First-principles data

| formula | space group | functional | result |
|---|---|---|---|
| La₂NiPd₃Al₂ | P3m1 | r2SCAN | 4d-projected electron count per Pd site in the occupied bands 9.3; mean energy of the filled palladium 4d states measured from the Fermi level -3.60 eV; 3p-projected electron count per Al site in the occupied bands 2.1; mean energy of the filled aluminum 3p states measured from the Fermi level -2.80 eV |
| Ba₂Zn₂Sb₂O | P6₃/mmc | r2SCAN+rVV10 | 5p-projected electron count per Sb site in the occupied bands 4.7; occupied Sb 5p band centre relative to the VBM -1.92 eV; 2p-projected electron count per O site in the occupied bands 5.3; occupied O 2p band centre relative to the VBM -3.18 eV |
| CaLa₆In₅ | Immm | r2SCAN | 5d-projected electron count per La site in the occupied bands 2.2; mean energy of the filled lanthanum 5d states measured from the Fermi level -1.56 eV; 4f-projected electron count per La site in the occupied bands 0.1; mean energy of the filled lanthanum 4f states measured from the Fermi level -0.90 eV; 5s-projected electron count per In site in the occupied bands 1.2; mean energy of the filled indium 5s states measured from the Fermi level -5.32 eV |
| MgAs₄ | P4₁2₁2 | r2SCAN | 4s-projected electron count per As site in the occupied bands 1.7; occupied As 4s band centre relative to the VBM -10.61 eV; 4p-projected electron count per As site in the occupied bands 3.5; occupied As 4p band centre relative to the VBM -2.98 eV |